DD-PBE0 on HSE06 geometries gives Ga on Si's site next to Si on C's site in 4H-SiC [P63mc] (4H polytype, charge 0, spin 1/2, on the hexagonal site of Si and the quasi-cubic site of C, about Cs symmetry) a net spin on all the C atoms of 0.39 electrons, a net spin on all the Ga atoms of 0.15 electrons and a net spin on all the Si atoms of 0.46 electrons.